Computed values

GaInS₃ [R3m]
functional: rev-vdW-DF2
volume: 20.7 Å³/atom

VTaRu₂O₈ [Imm2]
functional: r2SCAN
volume: 10.5 Å³/atom

SnIn₇Ba₂ [P4̄m2]
functional: r2SCAN
volume: 30.6 Å³/atom

Cd6LaSc [P4/mmm], +1.6% biaxial strain in the (001) plane
functional: PBEsol
volume: 22.4 Å³/atom